| formula | space group | functional | colour CIELAB (L*) | colour CIELAB (a*) | colour CIELAB (b*) | colour CIELAB (C*) |
|---|---|---|---|---|---|---|
| CuPdNb$_2$ | #123 | DFT (r2SCAN) | 82 | 3 | 11 | 12 |
| CaAg7Al5 | Imm2 | DFT (r2SCAN) | 86 | -1 | 0.00 | 1 |
| PdHf$_6$Te$_2$ | #189 | DFT (r2SCAN) | 77 | 1 | 3 | 3 |
| GaIn$_4$La$_5$ | #123 | DFT (r2SCAN) | 83 | -5 | 2 | 5 |
| Ga$_2$Rh$_5$Ca$_2$Ge | #127 | DFT (r2SCAN) | 76 | 0.00 | 6 | 6 |
| InPdMg$_3$ | #12 | DFT (r2SCAN) | 85 | -1 | -3 | 3 |
| Co$_9$MnTa$_2$ | #123 | DFT (r2SCAN) | 81 | 1 | -2 | 2 |
| ZnNiLa | #12 | DFT (r2SCAN) | 79 | 2 | -1 | 2 |
| Zn$_8$RhY$_3$ | #160 | DFT (r2SCAN) | 79 | 0.00 | 5 | 5 |
| ZnCo$_4$Ta | #216 | DFT (r2SCAN) | 80 | 2 | 3 | 3 |
| AlRhCoHf | #216 | DFT (r2SCAN) | 73 | -2 | 0.00 | 2 |
| Rh7Bi4S4 | C2/m | DFT (r2SCAN) | 76 | -1 | 2 | 2 |
| Mo$_3$W$_2$Sc | #123 | DFT (r2SCAN) | 82 | 0.00 | 4 | 4 |
| Ru$_2$NbCa | #123 | DFT (r2SCAN) | 79 | -6 | 6 | 9 |
| Y$_8$Si$_3$AsTe$_4$ | #166 | r²SCAN+rVV10 | 66 | 2 | 4 | 4 |
| NiSmP | #194 | DFT (r2SCAN) | 66 | 6 | 8 | 10 |
| Pt$_3$NiFe$_2$ | #123 | DFT (r2SCAN) | 83 | 0.00 | -2 | 2 |
| Ni5CuAl4 | P4/mmm | DFT (r2SCAN) | 75 | 5 | 7 | 8 |
| PtCr$_2$MoN | #123 | DFT (r2SCAN) | 78 | 2 | -2 | 3 |
| Cu$_2$ZrP$_2$ | #164 | DFT (r2SCAN) | 73 | -1 | -3 | 3 |
| RhLaPO | #129 | DFT (r2SCAN) | 67 | -6 | 4 | 7 |
| AlRu$_2$Sb | #225 | DFT (r2SCAN) | 73 | -1 | -4 | 4 |
| NaCl-type thulium monophosphide | - | DFT (r2SCAN) | 66 | 1 | 2 | 3 |
| Zn$_{17}$Ca$_2$ | #166 | DFT (r2SCAN) | 86 | -1 | -2 | 2 |
| ZnIr$_4$Rh$_5$ | #123 | DFT (r2SCAN) | 90 | -1 | 1 | 1 |
| In$_9$Ir$_2$Ba | #191 | DFT (r2SCAN) | 83 | 0.00 | 2 | 2 |
| InZn$_5$Ca$_2$ | #63 | DFT (r2SCAN) | 85 | 0.00 | 10 | 10 |
| Sn$_3$AlCo$_2$Y$_2$ | #8 | DFT (r2SCAN) | 76 | 1 | 0.00 | 1 |
| Sn$_4$In$_4$Mg$_3$ | #12 | DFT (r2SCAN) | 92 | -1 | -1 | 2 |
| Os$_3$MgB$_4$ | #63 | DFT (r2SCAN) | 70 | 1 | -3 | 3 |
| Al$_6$AuBa$_2$Si$_4$ | #166 | DFT (r2SCAN) | 71 | 1 | -3 | 4 |
| GaRu$_2$Sc$_2$ | #127 | DFT (r2SCAN) | 79 | 1 | 2 | 2 |